Calculated properties

Crystal  System  Theory  Remark  Vibrational frequency in the harmonic approximation [cm-1]  Harmonic wavenumber with deuterium substituted for hydrogen [cm-1]
α-cristobalite SiO2(101) with a single-silanol density of 4.9 nm⁻²  band of the O-H stretch of hydrogen-bonded OH bonded to Hf (mixed with the O-H stretch of weakly hydrogen-bonded OH bonded to Si; one mode per cell) at the reacting site after the step O-HfBr3* + H2O → O-HfBr2(OH)* + HBr (earlier: HfBr4 binds at O-H and loses Br as HBr), computational cell 1.6 nm² in area  r2SCAN+rVV10  such values missed their lab check in r2SCAN+rVV10; the product may have lower forms  3640  2654